Relaxed structures from a DFT study of these cases:
- a 2-atom In cluster on θ-TaN(0001), with a full layer of NH in the places of the next N
- a single In adatom on θ-TaN(0001), with a full layer of NH in the places of the next N
- a 3-atom In cluster on θ-TaN(0001), with a full layer of NH in the places of the next N
- a 4-atom In cluster on θ-TaN(0001), with a full layer of NH in the places of the next N

They can include metastable forms and reference structures, such as a clean host or a free molecule. Learned potentials proposed many of the starting structures, and made any amorphous part.

A slab (H12InN48Ta48), relaxed in PBEsol with the first 36 atoms held:
109
Lattice="10.1499 0 0 -5.0749 8.79 0 0 0 29.4" pbc="T T F"
Ta 0 0 2
Ta 5.075 0 2
Ta 2.537 1.465 2
Ta 7.612 1.465 2
Ta 0 2.93 2
Ta 5.075 2.93 2
Ta -2.538 4.395 2
Ta 2.537 4.395 2
Ta 0 5.86 2
Ta 5.075 5.86 2
Ta -2.538 7.325 2
Ta 2.537 7.325 2
N 3.383 0 3.44
N 8.458 0 3.44
N 0.846 1.465 3.44
N 5.921 1.465 3.44
N -1.692 2.93 3.44
N 3.383 2.93 3.44
N 0.846 4.395 3.44
N 5.921 4.395 3.44
N -1.692 5.86 3.44
N 3.383 5.86 3.44
N -4.229 7.325 3.44
N 0.846 7.325 3.44
Ta 0 0 4.88
Ta 5.075 0 4.88
Ta 2.537 1.465 4.88
Ta 7.612 1.465 4.88
Ta 0 2.93 4.88
Ta 5.075 2.93 4.88
Ta -2.538 4.395 4.88
Ta 2.537 4.395 4.88
Ta 0 5.86 4.88
Ta 5.075 5.86 4.88
Ta -2.538 7.325 4.88
Ta 2.537 7.325 4.88
N 3.384 0.001 6.307
N 0.845 1.464 6.31
N 5.92 1.465 6.307
N -1.692 2.931 6.307
N 3.383 2.929 6.307
N 0.845 4.395 6.307
N 5.92 4.397 6.31
N -1.691 5.859 6.307
N 3.384 5.861 6.309
N 0.847 7.325 6.31
N 5.919 7.325 6.309
N 3.384 8.789 6.309
Ta 5.078 0.001 7.756
Ta 2.536 1.462 7.756
Ta 7.612 1.466 7.754
Ta -0.003 2.927 7.756
Ta 5.073 2.933 7.756
Ta -2.539 4.398 7.756
Ta 2.537 4.394 7.754
Ta 0.003 5.859 7.756
Ta 5.073 5.863 7.763
Ta -2.537 7.325 7.754
Ta 2.541 7.325 7.763
Ta 5.073 8.787 7.763
N 8.457 0.002 9.167
N 0.838 1.453 9.165
N 5.92 1.472 9.154
N 3.378 2.927 9.154
N 8.453 2.934 9.154
N 0.845 4.389 9.154
N 5.913 4.407 9.165
N -1.686 5.863 9.154
N 3.382 5.858 9.167
N -4.227 7.325 9.167
N 0.86 7.325 9.165
N -1.686 8.787 9.154
Ta 0.003 0.005 10.641
Ta 5.082 0 10.612
Ta 2.534 1.458 10.612
Ta 7.606 1.476 10.59
Ta -0.004 2.924 10.612
Ta 5.071 2.936 10.612
Ta -2.541 4.402 10.612
Ta 2.531 4.385 10.59
Ta 0.007 5.86 10.612
Ta 5.077 5.855 10.641
Ta -2.526 7.325 10.59
Ta 2.532 7.325 10.641
N 5.921 1.467 11.842
N 3.381 2.929 11.842
N 8.456 2.931 11.842
N 0.846 4.393 11.842
N -1.69 5.861 11.842
N -1.69 8.789 11.842
N 8.454 0.007 11.918
N 0.853 1.478 11.859
N 5.928 4.382 11.859
N 3.379 5.853 11.918
N -4.221 7.325 11.918
N 0.831 7.325 11.859
H 8.141 0.551 12.734
H 3.064 5.309 12.733
H -3.593 7.327 12.733
H 3.418 0.012 12.863
H 0.863 1.496 12.88
H 5.893 1.49 12.862
H 3.376 2.894 12.862
H -1.699 2.967 12.863
H 0.818 4.371 12.862
H 5.938 4.364 12.88
H -1.657 5.849 12.862
H 0.811 7.325 12.88
In 4.229 7.324 13.588

A slab (H12InN48Ta48), relaxed in PBEsol with the first 36 atoms held:
109
Lattice="10.1499 0 0 -5.0749 8.79 0 0 0 29.4" pbc="T T F"
Ta 0 0 2
Ta 5.075 0 2
Ta 2.537 1.465 2
Ta 7.612 1.465 2
Ta 0 2.93 2
Ta 5.075 2.93 2
Ta -2.538 4.395 2
Ta 2.537 4.395 2
Ta 0 5.86 2
Ta 5.075 5.86 2
Ta -2.538 7.325 2
Ta 2.537 7.325 2
N 3.383 0 3.44
N 8.458 0 3.44
N 0.846 1.465 3.44
N 5.921 1.465 3.44
N -1.692 2.93 3.44
N 3.383 2.93 3.44
N 0.846 4.395 3.44
N 5.921 4.395 3.44
N -1.692 5.86 3.44
N 3.383 5.86 3.44
N -4.229 7.325 3.44
N 0.846 7.325 3.44
Ta 0 0 4.88
Ta 5.075 0 4.88
Ta 2.537 1.465 4.88
Ta 7.612 1.465 4.88
Ta 0 2.93 4.88
Ta 5.075 2.93 4.88
Ta -2.538 4.395 4.88
Ta 2.537 4.395 4.88
Ta 0 5.86 4.88
Ta 5.075 5.86 4.88
Ta -2.538 7.325 4.88
Ta 2.537 7.325 4.88
N 3.384 0.001 6.31
N 8.459 0 6.307
N 0.848 1.465 6.31
N 5.919 1.465 6.31
N -1.691 2.931 6.307
N 3.384 2.929 6.31
N 0.845 4.395 6.307
N 5.919 4.393 6.31
N -1.692 5.859 6.307
N 3.383 5.861 6.307
N 0.844 7.327 6.31
N 5.92 7.325 6.307
Ta 0.003 0 7.757
Ta 5.073 0.003 7.764
Ta 2.541 1.465 7.764
Ta 7.613 1.465 7.754
Ta 0.003 2.93 7.756
Ta 5.073 2.927 7.764
Ta 2.537 4.396 7.755
Ta 7.611 4.392 7.757
Ta -0.002 5.863 7.757
Ta 5.073 5.857 7.757
Ta -2.538 7.324 7.754
Ta 2.536 7.328 7.756
N 8.463 0.002 9.155
N 0.859 1.465 9.165
N 5.923 1.465 9.169
N -1.686 2.928 9.155
N 3.382 2.932 9.169
N 0.845 4.401 9.155
N 5.914 4.383 9.165
N -1.697 5.856 9.155
N 3.378 5.864 9.155
N 0.839 7.337 9.165
N 5.92 7.319 9.155
N -1.693 8.788 9.169
Ta 0.008 -0.001 10.612
Ta 2.532 1.465 10.643
Ta 7.624 1.465 10.591
Ta 0.008 2.93 10.612
Ta 5.077 2.934 10.643
Ta 2.531 4.405 10.591
Ta 7.608 4.388 10.613
Ta -0.005 5.867 10.612
Ta 5.07 5.853 10.612
Ta -2.544 7.315 10.591
Ta 2.534 7.332 10.612
Ta 0.003 8.785 10.643
N 8.46 0.002 11.843
N -1.69 2.928 11.843
N 0.846 4.398 11.843
N -1.694 5.86 11.843
N 3.381 5.861 11.843
N -4.229 7.323 11.843
N 0.83 1.465 11.86
N 5.932 1.466 11.92
N 3.378 2.941 11.919
N 5.928 4.409 11.86
N 0.853 7.311 11.86
N -1.698 8.781 11.921
H 6.542 1.47 12.748
H -2.009 8.248 12.744
H 3.077 3.466 12.751
H 0.805 1.466 12.881
H -1.656 2.943 12.863
H 0.82 4.42 12.863
H 5.942 4.432 12.88
H -1.698 5.825 12.863
H 3.376 5.896 12.863
H 0.867 7.29 12.881
H 5.893 7.301 12.863
H 3.418 8.78 12.863
In 4.23 1.458 13.592

A slab (H12InN48Ta48, net moment 2.4 μB), relaxed in r2SCAN+rVV10 with the first 36 atoms held:
109
Lattice="10.1499 0 0 -5.0749 8.79 0 0 0 29.4" pbc="T T F"
Ta 0 0 2
Ta 5.075 0 2
Ta 2.537 1.465 2
Ta 7.612 1.465 2
Ta 0 2.93 2
Ta 5.075 2.93 2
Ta -2.538 4.395 2
Ta 2.537 4.395 2
Ta 0 5.86 2
Ta 5.075 5.86 2
Ta -2.538 7.325 2
Ta 2.537 7.325 2
N 3.383 0 3.44
N 8.458 0 3.44
N 0.846 1.465 3.44
N 5.921 1.465 3.44
N -1.692 2.93 3.44
N 3.383 2.93 3.44
N 0.846 4.395 3.44
N 5.921 4.395 3.44
N -1.692 5.86 3.44
N 3.383 5.86 3.44
N -4.229 7.325 3.44
N 0.846 7.325 3.44
Ta 0 0 4.88
Ta 5.075 0 4.88
Ta 2.537 1.465 4.88
Ta 7.612 1.465 4.88
Ta 0 2.93 4.88
Ta 5.075 2.93 4.88
Ta -2.538 4.395 4.88
Ta 2.537 4.395 4.88
Ta 0 5.86 4.88
Ta 5.075 5.86 4.88
Ta -2.538 7.325 4.88
Ta 2.537 7.325 4.88
N 3.384 0.001 6.313
N 0.844 1.464 6.315
N 5.92 1.466 6.314
N -1.692 2.931 6.314
N 3.383 2.929 6.314
N 0.845 4.394 6.313
N 5.92 4.396 6.316
N -1.691 5.859 6.314
N 3.384 5.861 6.315
N 0.848 7.325 6.315
N 5.919 7.324 6.315
N 3.384 8.789 6.316
Ta 5.078 0 7.768
Ta 2.535 1.461 7.768
Ta 7.613 1.464 7.766
Ta -0.002 2.927 7.768
Ta 5.071 2.933 7.769
Ta -2.538 4.399 7.769
Ta 2.536 4.395 7.766
Ta 0.004 5.86 7.768
Ta 5.073 5.863 7.776
Ta -2.537 7.326 7.766
Ta 2.541 7.324 7.775
Ta 5.074 8.787 7.775
N 8.457 0.002 9.184
N 0.838 1.454 9.181
N 5.92 1.469 9.174
N 3.379 2.928 9.171
N 8.455 2.932 9.174
N 0.845 4.389 9.172
N 5.913 4.408 9.185
N -1.688 5.863 9.171
N 3.382 5.858 9.185
N -4.227 7.324 9.185
N 0.859 7.326 9.181
N -1.686 8.788 9.171
Ta 2.527 1.459 10.637
Ta 7.616 1.458 10.614
Ta -0.001 2.922 10.638
Ta 5.053 2.938 10.638
Ta -2.534 4.417 10.638
Ta 2.528 4.386 10.615
Ta 0.01 5.866 10.637
Ta -2.525 7.328 10.615
Ta 0.008 8.787 10.638
Ta 0.003 0.003 10.667
Ta 5.077 5.856 10.668
Ta 2.533 7.323 10.667
N 3.385 0.004 11.87
N 0.85 1.477 11.888
N 5.927 1.479 11.863
N 3.378 2.929 11.869
N 8.443 2.932 11.863
N 0.841 4.395 11.87
N 5.935 4.37 11.882
N -1.689 5.863 11.869
N 0.832 7.327 11.888
N 8.455 0.005 11.951
N 3.381 5.852 11.955
N -4.221 7.323 11.955
H 8.148 0.537 12.764
H 3.067 5.315 12.761
H -3.6 7.326 12.761
H 3.418 0.018 12.882
H 0.865 1.5 12.9
H 5.912 1.511 12.876
H 3.393 2.892 12.88
H 8.423 2.961 12.876
H 5.957 4.331 12.894
H 0.812 4.374 12.882
H -1.664 5.833 12.88
H 0.805 7.326 12.9
In 4.233 7.317 13.619

A slab (H12InN48Ta48), relaxed in RPBE with the first 36 atoms held:
109
Lattice="10.1499 0 0 -5.0749 8.79 0 0 0 29.4" pbc="T T F"
Ta 0 0 2
Ta 5.075 0 2
Ta 2.537 1.465 2
Ta 7.612 1.465 2
Ta 0 2.93 2
Ta 5.075 2.93 2
Ta -2.538 4.395 2
Ta 2.537 4.395 2
Ta 0 5.86 2
Ta 5.075 5.86 2
Ta -2.538 7.325 2
Ta 2.537 7.325 2
N 3.383 0 3.44
N 8.458 0 3.44
N 0.846 1.465 3.44
N 5.921 1.465 3.44
N -1.692 2.93 3.44
N 3.383 2.93 3.44
N 0.846 4.395 3.44
N 5.921 4.395 3.44
N -1.692 5.86 3.44
N 3.383 5.86 3.44
N -4.229 7.325 3.44
N 0.846 7.325 3.44
Ta 0 0 4.88
Ta 5.075 0 4.88
Ta 2.537 1.465 4.88
Ta 7.612 1.465 4.88
Ta 0 2.93 4.88
Ta 5.075 2.93 4.88
Ta -2.538 4.395 4.88
Ta 2.537 4.395 4.88
Ta 0 5.86 4.88
Ta 5.075 5.86 4.88
Ta -2.538 7.325 4.88
Ta 2.537 7.325 4.88
N 3.384 0 6.334
N 0.845 1.463 6.337
N 5.92 1.465 6.334
N -1.692 2.931 6.334
N 3.383 2.929 6.334
N 0.845 4.395 6.334
N 5.92 4.397 6.337
N -1.691 5.86 6.334
N 3.384 5.861 6.337
N 0.848 7.325 6.337
N 5.919 7.325 6.337
N 3.384 8.789 6.337
Ta 5.078 0 7.812
Ta 2.536 1.462 7.812
Ta 7.612 1.466 7.811
Ta -0.002 2.927 7.812
Ta 5.073 2.933 7.812
Ta -2.539 4.398 7.812
Ta 2.537 4.395 7.811
Ta 0.003 5.86 7.812
Ta 5.073 5.863 7.822
Ta -2.537 7.325 7.811
Ta 2.541 7.325 7.822
Ta 5.073 8.787 7.822
N 0.838 1.452 9.248
N 5.92 1.471 9.236
N 3.378 2.927 9.236
N 8.453 2.933 9.236
N 0.845 4.389 9.236
N 5.913 4.408 9.248
N -1.687 5.863 9.236
N 0.86 7.325 9.248
N -1.687 8.787 9.236
N 8.457 0.001 9.253
N 3.382 5.859 9.253
N -4.228 7.325 9.253
Ta 5.082 0.001 10.723
Ta 2.534 1.458 10.723
Ta 7.607 1.475 10.702
Ta -0.004 2.924 10.723
Ta 5.071 2.936 10.723
Ta -2.541 4.402 10.723
Ta 2.532 4.385 10.702
Ta 0.007 5.86 10.723
Ta -2.527 7.325 10.702
Ta 0.002 0.004 10.762
Ta 5.077 5.856 10.763
Ta 2.533 7.325 10.763
N 3.385 -0.001 11.979
N 0.855 1.481 11.999
N 5.92 1.467 11.979
N 3.381 2.929 11.979
N 8.456 2.932 11.979
N 0.845 4.393 11.979
N 5.93 4.379 11.999
N -1.69 5.861 11.979
N 0.827 7.325 11.999
N 8.453 0.009 12.068
N 3.378 5.851 12.069
N -4.22 7.325 12.068
H 8.145 0.542 12.884
H 3.069 5.317 12.884
H -3.602 7.325 12.884
H 3.42 0.012 12.997
H 0.872 1.51 13.016
H 5.892 1.491 12.997
H 3.375 2.892 12.997
H -1.7 2.968 12.997
H 5.947 4.35 13.016
H 0.816 4.369 12.997
H -1.655 5.848 12.997
H 0.793 7.325 13.016
In 4.229 7.325 13.837

A slab (H12In2N48Ta48), relaxed in PBEsol with the first 36 atoms held:
110
Lattice="10.1499 0 0 -5.0749 8.79 0 0 0 29.4" pbc="T T F"
Ta 0 0 2
Ta 5.075 0 2
Ta 2.537 1.465 2
Ta 7.612 1.465 2
Ta 0 2.93 2
Ta 5.075 2.93 2
Ta -2.538 4.395 2
Ta 2.537 4.395 2
Ta 0 5.86 2
Ta 5.075 5.86 2
Ta -2.538 7.325 2
Ta 2.537 7.325 2
N 3.383 0 3.44
N 8.458 0 3.44
N 0.846 1.465 3.44
N 5.921 1.465 3.44
N -1.692 2.93 3.44
N 3.383 2.93 3.44
N 0.846 4.395 3.44
N 5.921 4.395 3.44
N -1.692 5.86 3.44
N 3.383 5.86 3.44
N -4.229 7.325 3.44
N 0.846 7.325 3.44
Ta 0 0 4.88
Ta 5.075 0 4.88
Ta 2.537 1.465 4.88
Ta 7.612 1.465 4.88
Ta 0 2.93 4.88
Ta 5.075 2.93 4.88
Ta -2.538 4.395 4.88
Ta 2.537 4.395 4.88
Ta 0 5.86 4.88
Ta 5.075 5.86 4.88
Ta -2.538 7.325 4.88
Ta 2.537 7.325 4.88
N 3.382 0.003 6.31
N 8.459 0 6.308
N 0.847 1.467 6.313
N 5.921 1.465 6.308
N -1.689 2.931 6.31
N 3.382 2.928 6.311
N 0.844 4.393 6.311
N 5.921 4.395 6.308
N -1.692 5.861 6.308
N 3.382 5.859 6.307
N -4.23 7.326 6.308
N 0.845 7.325 6.308
Ta 0.001 0.002 7.756
Ta 5.074 0.002 7.757
Ta 2.537 1.467 7.768
Ta 7.618 1.464 7.755
Ta 0.002 2.931 7.768
Ta 5.076 2.928 7.757
Ta -2.535 4.395 7.756
Ta 2.535 4.391 7.757
Ta -0.003 5.86 7.757
Ta 5.073 5.857 7.755
Ta -2.541 7.33 7.755
Ta 2.536 7.322 7.755
N 3.375 0.014 9.169
N 0.852 1.476 9.186
N 5.931 1.464 9.158
N -1.675 2.93 9.169
N 3.382 2.92 9.172
N 0.838 4.39 9.172
N 5.924 4.391 9.155
N 3.377 5.849 9.155
N -1.698 5.869 9.158
N 0.84 7.326 9.155
N 5.912 7.327 9.158
N 3.389 8.784 9.158
Ta 5.083 0.008 10.608
Ta 7.629 1.457 10.603
Ta 5.091 2.922 10.61
Ta -2.535 4.406 10.608
Ta 2.53 4.383 10.599
Ta -0.015 5.87 10.61
Ta 5.069 5.853 10.609
Ta -2.553 7.335 10.603
Ta 2.534 7.316 10.609
Ta 5.073 8.787 10.603
Ta 2.541 1.462 10.671
Ta -0.004 2.931 10.671
N 5.941 1.464 11.845
N 5.922 4.399 11.847
N -1.703 5.878 11.845
N 3.38 5.855 11.844
N 0.848 7.328 11.847
N 5.913 7.319 11.847
N 3.382 8.781 11.847
N 8.401 2.941 11.91
N 3.426 2.981 11.916
N 0.868 4.458 11.916
N -1.654 8.746 11.91
N 0.852 1.476 11.992
H 0.458 0.795 12.672
H 7.893 2.823 12.796
H 3.664 3.486 12.78
H 1.187 4.914 12.781
H -1.501 8.25 12.797
H 5.923 1.427 12.866
H 5.945 4.416 12.868
H -1.725 5.844 12.866
H 3.402 5.893 12.865
H 5.91 7.249 12.866
H 0.852 7.356 12.868
H 3.322 8.742 12.866
In 2.732 1.5 13.726
In -0.07 3.118 13.726

A slab (H12In2N48Ta48), relaxed in PBEsol with the first 36 atoms held:
110
Lattice="10.1499 0 0 -5.0749 8.79 0 0 0 29.4" pbc="T T F"
Ta 0 0 2
Ta 5.075 0 2
Ta 2.537 1.465 2
Ta 7.612 1.465 2
Ta 0 2.93 2
Ta 5.075 2.93 2
Ta -2.538 4.395 2
Ta 2.537 4.395 2
Ta 0 5.86 2
Ta 5.075 5.86 2
Ta -2.538 7.325 2
Ta 2.537 7.325 2
N 3.383 0 3.44
N 8.458 0 3.44
N 0.846 1.465 3.44
N 5.921 1.465 3.44
N -1.692 2.93 3.44
N 3.383 2.93 3.44
N 0.846 4.395 3.44
N 5.921 4.395 3.44
N -1.692 5.86 3.44
N 3.383 5.86 3.44
N -4.229 7.325 3.44
N 0.846 7.325 3.44
Ta 0 0 4.88
Ta 5.075 0 4.88
Ta 2.537 1.465 4.88
Ta 7.612 1.465 4.88
Ta 0 2.93 4.88
Ta 5.075 2.93 4.88
Ta -2.538 4.395 4.88
Ta 2.537 4.395 4.88
Ta 0 5.86 4.88
Ta 5.075 5.86 4.88
Ta -2.538 7.325 4.88
Ta 2.537 7.325 4.88
N 8.457 0 6.307
N 0.844 1.468 6.31
N 5.921 1.464 6.307
N -1.691 2.932 6.312
N 3.382 2.93 6.307
N 0.845 4.393 6.309
N 5.923 4.396 6.309
N -1.694 5.86 6.31
N 3.385 5.86 6.309
N -4.229 7.325 6.309
N 0.846 7.325 6.307
N -1.693 8.789 6.309
Ta -0.002 0.003 7.755
Ta 2.534 1.465 7.756
Ta 7.613 1.467 7.755
Ta -0.001 2.933 7.766
Ta 5.078 2.929 7.752
Ta -2.537 4.398 7.764
Ta 2.54 4.393 7.755
Ta -0.001 5.858 7.754
Ta 5.078 5.86 7.761
Ta -2.541 7.325 7.763
Ta 2.539 7.323 7.755
Ta -0.002 8.787 7.754
N 8.455 0 9.157
N 0.836 1.48 9.169
N 5.922 1.46 9.153
N -1.688 2.942 9.179
N 3.388 2.925 9.155
N 0.846 4.388 9.168
N 5.928 4.393 9.166
N -1.693 5.865 9.171
N 3.395 5.854 9.162
N 0.846 7.318 9.153
N 5.915 7.331 9.167
N -1.702 8.783 9.164
Ta 10.138 0.011 10.591
Ta 2.539 1.47 10.606
Ta 7.617 1.459 10.604
Ta 5.079 2.922 10.588
Ta -2.528 4.396 10.641
Ta 2.548 4.386 10.604
Ta -0.001 5.859 10.587
Ta 5.07 5.858 10.635
Ta -2.544 7.34 10.645
Ta 2.537 7.316 10.613
Ta -0.005 8.786 10.607
Ta 0.002 2.93 10.675
N 5.922 1.464 11.839
N 3.398 2.928 11.841
N 0.842 7.323 11.841
N 3.377 8.78 11.842
N 3.39 0.017 11.859
N 0.87 1.421 11.906
N 8.406 2.92 11.926
N 5.916 4.392 11.919
N 0.869 4.453 11.913
N -1.688 5.881 11.922
N 3.372 5.856 11.858
N 5.899 7.333 11.916
H 5.567 3.87 12.734
H -1.052 5.929 12.73
H 1.139 1.087 12.841
H 7.923 2.834 12.831
H 1.234 4.845 12.791
H 5.555 7.765 12.782
H 3.425 0.029 12.88
H 5.896 1.407 12.859
H 3.384 2.9 12.862
H 3.401 5.863 12.88
H 0.866 7.362 12.862
H 3.345 8.788 12.863
In -3.343 5.822 13.598
In -0.024 3.007 13.693

A slab (H12In2N48Ta48, net moment 0.4 μB), relaxed in PBEsol with the first 36 atoms held:
110
Lattice="10.1499 0 0 -5.0749 8.79 0 0 0 29.4" pbc="T T F"
Ta 0 0 2
Ta 5.075 0 2
Ta 2.537 1.465 2
Ta 7.612 1.465 2
Ta 0 2.93 2
Ta 5.075 2.93 2
Ta -2.538 4.395 2
Ta 2.537 4.395 2
Ta 0 5.86 2
Ta 5.075 5.86 2
Ta -2.538 7.325 2
Ta 2.537 7.325 2
N 3.383 0 3.44
N 8.458 0 3.44
N 0.846 1.465 3.44
N 5.921 1.465 3.44
N -1.692 2.93 3.44
N 3.383 2.93 3.44
N 0.846 4.395 3.44
N 5.921 4.395 3.44
N -1.692 5.86 3.44
N 3.383 5.86 3.44
N -4.229 7.325 3.44
N 0.846 7.325 3.44
Ta 0 0 4.88
Ta 5.075 0 4.88
Ta 2.537 1.465 4.88
Ta 7.612 1.465 4.88
Ta 0 2.93 4.88
Ta 5.075 2.93 4.88
Ta -2.538 4.395 4.88
Ta 2.537 4.395 4.88
Ta 0 5.86 4.88
Ta 5.075 5.86 4.88
Ta -2.538 7.325 4.88
Ta 2.537 7.325 4.88
N 3.383 0.001 6.308
N 8.458 -0.001 6.308
N 0.845 1.466 6.31
N 5.92 1.465 6.308
N -1.691 2.931 6.31
N 3.384 2.929 6.308
N 0.844 4.395 6.31
N 5.922 4.395 6.31
N -1.691 5.859 6.31
N 3.384 5.861 6.308
N -4.23 7.325 6.308
N 0.845 7.324 6.31
Ta -0.002 0.002 7.757
Ta 2.536 1.468 7.757
Ta 7.612 1.464 7.756
Ta -0.002 2.933 7.763
Ta 5.078 2.929 7.757
Ta -2.535 4.395 7.763
Ta 2.538 4.395 7.755
Ta -0.002 5.857 7.763
Ta 5.078 5.861 7.757
Ta -2.538 7.326 7.755
Ta 2.536 7.322 7.757
Ta -0.002 8.788 7.757
N 3.378 0.002 9.157
N 0.838 1.478 9.166
N 5.922 1.46 9.157
N 3.387 2.934 9.157
N 8.458 2.929 9.168
N 0.846 4.395 9.168
N 5.936 4.395 9.166
N -1.692 5.861 9.168
N 3.387 5.856 9.157
N -4.228 7.33 9.157
N 0.838 7.312 9.166
N 3.378 8.788 9.157
Ta -0.003 0.004 10.614
Ta 2.535 1.469 10.614
Ta 7.607 1.457 10.596
Ta 0.006 2.919 10.637
Ta 5.08 2.93 10.614
Ta 2.546 4.395 10.596
Ta 7.6 4.395 10.637
Ta 0.006 5.871 10.637
Ta 5.079 5.86 10.614
Ta -2.542 7.333 10.596
Ta 2.535 7.321 10.614
Ta -0.003 8.786 10.614
N 8.457 0.001 11.847
N 5.922 1.465 11.847
N 3.382 2.932 11.847
N 3.382 5.859 11.847
N -4.228 7.325 11.847
N -1.693 8.789 11.847
N 0.854 1.45 11.859
N -1.687 2.937 11.949
N 0.837 4.395 11.949
N 5.904 4.395 11.859
N -1.688 5.853 11.948
N 0.854 7.34 11.859
H 8.102 2.315 12.691
H 1.556 4.395 12.691
H -2.046 6.473 12.693
H 3.377 0.044 12.867
H 0.862 1.438 12.88
H 5.885 1.438 12.868
H 3.424 2.913 12.868
H 5.89 4.395 12.88
H 3.424 5.877 12.867
H 0.861 7.352 12.88
H 5.886 7.352 12.867
H 3.378 8.746 12.868
In -0.846 4.394 13.448
In -0.904 4.447 16.442

A slab (H12In2N48Ta48), relaxed in PBEsol with the first 36 atoms held:
110
Lattice="10.1499 0 0 -5.0749 8.79 0 0 0 29.4" pbc="T T F"
Ta 0 0 2
Ta 5.075 0 2
Ta 2.537 1.465 2
Ta 7.612 1.465 2
Ta 0 2.93 2
Ta 5.075 2.93 2
Ta -2.538 4.395 2
Ta 2.537 4.395 2
Ta 0 5.86 2
Ta 5.075 5.86 2
Ta -2.538 7.325 2
Ta 2.537 7.325 2
N 3.383 0 3.44
N 8.458 0 3.44
N 0.846 1.465 3.44
N 5.921 1.465 3.44
N -1.692 2.93 3.44
N 3.383 2.93 3.44
N 0.846 4.395 3.44
N 5.921 4.395 3.44
N -1.692 5.86 3.44
N 3.383 5.86 3.44
N -4.229 7.325 3.44
N 0.846 7.325 3.44
Ta 0 0 4.88
Ta 5.075 0 4.88
Ta 2.537 1.465 4.88
Ta 7.612 1.465 4.88
Ta 0 2.93 4.88
Ta 5.075 2.93 4.88
Ta -2.538 4.395 4.88
Ta 2.537 4.395 4.88
Ta 0 5.86 4.88
Ta 5.075 5.86 4.88
Ta -2.538 7.325 4.88
Ta 2.537 7.325 4.88
N 8.457 0.001 6.307
N 0.845 1.465 6.307
N 5.92 1.465 6.308
N -1.693 2.933 6.31
N 3.384 2.929 6.308
N 0.846 4.395 6.308
N 5.922 4.397 6.313
N -1.693 5.858 6.31
N 3.386 5.86 6.31
N 0.846 7.324 6.307
N 5.919 7.323 6.31
N -1.693 8.789 6.307
Ta 10.147 0 7.756
Ta 2.536 1.462 7.754
Ta 7.609 1.47 7.754
Ta -0.001 2.932 7.755
Ta 5.076 2.933 7.755
Ta -2.538 4.397 7.767
Ta 2.543 4.395 7.755
Ta 0.001 5.858 7.756
Ta 5.076 5.861 7.767
Ta -2.54 7.32 7.757
Ta 2.539 7.325 7.755
Ta -0.002 8.787 7.754
N 8.451 0.008 9.156
N 0.841 1.465 9.154
N 5.911 1.467 9.156
N -1.7 2.944 9.168
N 3.39 2.923 9.156
N 0.856 4.393 9.157
N 5.927 4.405 9.185
N -1.693 5.85 9.171
N 3.399 5.86 9.168
N 0.848 7.321 9.154
N 5.912 7.319 9.172
N -1.698 8.779 9.154
Ta 10.133 0.009 10.607
Ta 2.534 1.455 10.608
Ta 7.595 1.474 10.602
Ta 0.008 2.937 10.606
Ta 5.072 2.925 10.602
Ta 2.554 4.385 10.603
Ta 0.016 5.85 10.608
Ta -2.545 7.312 10.6
Ta 2.539 7.335 10.605
Ta -0.007 8.782 10.607
Ta -2.534 4.391 10.67
Ta 5.069 5.862 10.67
N 8.446 0.015 11.843
N 0.847 1.466 11.846
N 5.912 1.459 11.847
N 3.382 2.919 11.847
N 0.865 4.392 11.844
N 0.846 7.326 11.845
N -1.696 8.783 11.843
N -1.655 2.883 11.907
N -1.649 5.909 11.915
N 3.324 5.867 11.905
N -4.207 7.386 11.913
N 5.929 4.407 11.997
H 5.528 3.698 12.647
H 8.664 2.399 12.798
H 2.827 5.793 12.802
H -1.399 6.401 12.783
H -3.926 7.857 12.783
H 3.401 0.034 12.864
H 5.91 1.386 12.866
H 0.857 1.499 12.867
H 3.321 2.882 12.866
H 0.852 4.361 12.865
H 0.867 7.351 12.867
H 3.35 8.775 12.865
In -2.348 4.425 13.727
In 5.021 6.021 13.726
